DFT results

scandium trialuminide in Pm-3m, #221, Cu₃Au-type, simple shear on the (110) plane in the [001] direction, other stress components relaxed | r2SCAN | minimum acoustic wave modulus ρv_min² (21% shear strain) 9.0 GPa
tantalum(III) nitride in P-6m2, #187, WC-type, uniaxial tension along [2-1-13], other stress components relaxed | r2SCAN | ρv² of the slowest elastic wave at 10% elongation 107.4 GPa | ρv² of the slowest elastic wave at 12.5% elongation 27.0 GPa
SiO2 in P41212, α-cristobalite structure, in tension along [110], other stresses relaxed | r2SCAN (remark: past the first instability in r2SCAN) | ρv² of the slowest elastic wave at 12.5% elongation 23.6 GPa | ρv² of the slowest elastic wave at 13.1% elongation 18.0 GPa | ρv² of the slowest elastic wave at 13.8% elongation -21.6 GPa | ρv² of the slowest elastic wave at 14.4% elongation 22.4 GPa
platinum dialuminide in Fm-3m, #225, fluorite structure, (110)[1-10] shear, other stress components relaxed | r2SCAN (remark: past the first instability in r2SCAN) | minimum acoustic wave modulus ρv_min² (14% shear strain) -14.2 GPa | minimum acoustic wave modulus ρv_min² (17.5% shear strain) -31.0 GPa | minimum acoustic wave modulus ρv_min² (28% shear strain) -42.2 GPa | minimum acoustic wave modulus ρv_min² (42% shear strain) -105.2 GPa